{"formula": "AgCu2NbTe4", "sg": "P-42m", "case": "interstitial H", "xc": "r²SCAN, against HSE06's band edges", "depth of the donor charge transition level from the CBM [eV]": 0.81, "defect acceptor level above the valence band edge [eV]": 0.78, "ionisation energy of the defect's deepest level with respect to the closer band edge [eV]": 0.72, "ΔE_form(H_i, q = +1) at the VBM [eV]": 1.33}
{"formula": "orthorhombic Ba1 Be1 O2", "sg": "Cmcm", "case": "Au interstitial", "xc": "r²SCAN, against HSE06's band edges", "depth of the donor charge transition level from the CBM [eV]": 1.89, "ionisation energy of the defect's deepest level with respect to the closer band edge [eV]": 1.89, "defect acceptor level above the valence band edge [eV]": 2.48}
{"formula": "tetragonal Cd3 Mg1 Te4", "sg": "I-42m", "case": "H interstitial", "xc": "r²SCAN+rVV10, against HSE06's band edges", "depth of the donor charge transition level from the CBM [eV]": 0.90, "defect acceptor level above the valence band edge [eV]": 1.12, "ionisation energy of the defect's deepest level with respect to the closer band edge [eV]": 0.90, "ΔE_form(H_i, q = +1) at the VBM [eV]": 1.10}
{"formula": "orthorhombic Be1 S2 Zn1", "sg": "Pna21", "case": "Al substitutional on Zn", "xc": "r²SCAN, against HSE06's band edges", "depth of the donor charge transition level from the CBM [eV]": 0.87, "defect acceptor level above the valence band edge [eV]": 3.80, "ionisation energy of the defect's deepest level with respect to the closer band edge [eV]": 0.87}